At the DFT-r2SCAN level, orthorhombic intermetallic CuZn3 in Pmmn, No. 59 shows a resistivity times mean free path along worst axis of 8.80 ×10⁻¹⁶ Ω m².

According to DFT-r2SCAN, orthorhombic intermetallic TiCu6Be6 in Immm, No. 71 has a resistivity times mean free path along worst axis of 13.0 ×10⁻¹⁶ Ω m².

At the DFT-r2SCAN level, La2AuAl2 in C2/m shows a resistivity times mean free path along worst axis of 31.5 ×10⁻¹⁶ Ω m².

At the DFT-r2SCAN level, orthorhombic intermetallic HfTi2 in Cmcm, No. 63 shows a resistivity times mean free path along worst axis of 30.2 ×10⁻¹⁶ Ω m².

According to DFT-r2SCAN, rhombohedral intermetallic BaSr4In2 in R-3m, No. 166 has a resistivity times mean free path along worst axis of 648 ×10⁻¹⁶ Ω m².

At the DFT-r2SCAN level, orthorhombic intermetallic Ni3Al2 in Fdd2, No. 43 shows a resistivity times mean free path along worst axis of 24.3 ×10⁻¹⁶ Ω m².

According to r2SCAN+rVV10, monoclinic intermetallic Ba3In4Bi2 in C2/m, No. 12 has a resistivity times mean free path along worst axis of 198 ×10⁻¹⁶ Ω m².

According to DFT-r2SCAN, monoclinic intermetallic MnAu6Sn in C2/m, No. 12 has a resistivity times mean free path along worst axis of 16.0 ×10⁻¹⁶ Ω m² and a spin polarisation of current of 40 %.

At the DFT-r2SCAN level, tetragonal intermetallic Pd5Ga2Sn in I4/mcm, No. 140 shows a resistivity times mean free path along worst axis of 17.4 ×10⁻¹⁶ Ω m².

At the DFT-r2SCAN level, orthorhombic Sc2Mn5B4 (scandium manganese boride) in Fmmm, No. 69 shows a resistivity times mean free path along worst axis of 30.3 ×10⁻¹⁶ Ω m² and a spin polarisation of current of 11 %.

According to DFT-r2SCAN, rhombohedral CaRh12B6 (calcium rhodium boride) in R-3m, No. 166 has a resistivity times mean free path along worst axis of 14.6 ×10⁻¹⁶ Ω m².

According to DFT-r2SCAN, Mn3FeP2 in Pmc21 has a resistivity times mean free path along worst axis of 41.2 ×10⁻¹⁶ Ω m².

According to DFT-r2SCAN, monoclinic Sr2Ni2Ge (strontium nickel germanide) in C2/c, No. 15 has a resistivity times mean free path along worst axis of 62.1 ×10⁻¹⁶ Ω m².

At the DFT-r2SCAN level, orthorhombic LaCo2BC in Cmcm, No. 63 shows a resistivity times mean free path along worst axis of 28.2 ×10⁻¹⁶ Ω m².

At the DFT-r2SCAN level, orthorhombic intermetallic Y3Au2Al9 in Immm, No. 71 shows a resistivity times mean free path along worst axis of 53.5 ×10⁻¹⁶ Ω m².

At the DFT-r2SCAN level, hexagonal ScFe3B2 (scandium iron boride) in P6/mmm, No. 191 shows a resistivity times mean free path along worst axis of 26.0 ×10⁻¹⁶ Ω m² and a spin polarisation of current of 33 %.